Calculated properties

formula & space group & system & theory & remark & result \\
\hline
WMoO$_{4}$ & I$\bar{4}$m2 & 5 GPa & PBE & - & D(E) averaged from about 0.2 eV below to about 0.2 eV above E$_{F}$ 0.298 states/eV per atom \\
Ni$_{6}$GaSn & P$\bar{6}$m2 & under biaxial strain of +3.6% in the (0001) plane, other dimensions fixed & PBE & doubtful & D(E) averaged from about 0.2 eV below to about 0.2 eV above E$_{F}$ 0.857 states/eV per atom \\
NbWTe4 & P-6m2 & -3% biaxial strain in the (0001) plane, other dimensions held & LDA & - & D(E) averaged from about 0.2 eV below to about 0.2 eV above E$_{F}$ 0.667 states/eV per atom \\
InScBiI & P$\bar{6}$m2 & - & rev-vdW-DF2 & - & D(E) averaged from about 0.2 eV below to about 0.2 eV above E$_{F}$ 0.628 states/eV per atom \\
Pb$_{4}$CGe$_{3}$ & Amm2 & - & PBE & - & D(E) averaged from about 0.2 eV below to about 0.2 eV above E$_{F}$ 0.279 states/eV per atom \\
CrMoO6 & P4/mmm & - & PBEsol & - & D(E) averaged from about 0.2 eV below to about 0.2 eV above E$_{F}$ 0.438 states/eV per atom; spin polarization near E$_{F}$ -24.65 %; max. atomic spin moment m$_{s}$ 0.156 μ_B \\
rock-salt vanadium(II) oxide & - & - & r2SCAN+rVV10 & - & D(E) averaged from about 0.2 eV below to about 0.2 eV above E$_{F}$ 1.155 states/eV per atom; mean carrier speed at the Fermi energy 4.240 10⁵ m/s \\
In$_{4}$P$_{2}$NSb & R3m & - & r2SCAN+rVV10 & - & D(E) averaged from about 0.2 eV below to about 0.2 eV above E$_{F}$ 0.109 states/eV per atom \\